First-principles data

HSE06 ΔSCF on r²SCAN+rVV10 geometries predicts that a surface Hf atom (bonded to 4 O and 2 F, and to Cl of the adsorbate; 1.1 Å below the adsorbate-free surface's top heavy atom) beside intact adsorbed Cl2 on fluorinated monoclinic HfO2(001), with 7.6 bridging F per nm² (coverage 0.95 per nm²) (remark: its lab check passed, but had no case like this; one of several forms of this termination; the surface is metastable, as it has a lower form; its calibration, in a metal, may not carry over; less sure for a transition metal in a compound) has a Hf 4f7/2 binding energy (referenced to the vacuum level of the adsorbate-free surface, calibrated to one measured line) of 22.74 eV.